First-principles data

## NbC in Fm-3m, Li migration by the vacancy mechanism, on Nb's site, paired with a vacancy of Nb
optB86b-vdW on r2SCAN geometries results
remark: the same calculation in r2SCAN missed its lab check; may not be converged with the cell's size
activation energy of diffusion at a fixed vacancy concentration: 4.69 eV

## Ti2CN in I41/amd, Ga diffusion by exchange with a vacancy, ordered alloy, substitutional on the Ti site, paired with a Ti vacancy
PBEsol on r2SCAN geometries results
remark: the same calculation in r2SCAN missed its lab check
activation energy of diffusion at a fixed vacancy concentration: 4.14 eV

## tantalum disilicide in P6222, Cr diffusion by exchange with a vacancy, occupying the Ta lattice site, associated with a missing Ta atom
PBEsol on r2SCAN geometries results
remark: the same calculation in r2SCAN missed its lab check; an upper bound; a lower path may be missing
activation energy of diffusion at a fixed vacancy concentration: 5.74 eV

## rhodium aluminide in Pm-3m, In diffusion by exchange with a vacancy, occupying the Rh lattice site, associated with a missing Rh atom
r2SCAN results
remark: this method missed its lab check; may not be converged with the cell's size; an upper bound
activation energy of diffusion at a fixed vacancy concentration: 3.22 eV

## ScAl in Pm-3m, Cd diffusion by exchange with a vacancy, occupying the Al lattice site, associated with a missing Al atom
r2SCAN results
remark: this method missed its lab check; the whole cell distorts, so it may depend on the cell's size; an upper bound
activation energy of diffusion at a fixed vacancy concentration: 2.77 eV

## TiSi in Pnma, Re migration by the vacancy mechanism, on Ti's site, paired with a vacancy of Ti, axes b < c < a
optB86b-vdW on r2SCAN geometries results
remark: the same calculation in r2SCAN missed its lab check
activation energy of diffusion at a fixed vacancy concentration: 2.98 eV

## molybdenum monophosphide in P-6m2, In diffusion by exchange with a vacancy, occupying the P lattice site, associated with a missing P atom
PBEsol on r2SCAN geometries results
remark: the same calculation in r2SCAN missed its lab check
activation energy of diffusion at a fixed vacancy concentration: 1.88 eV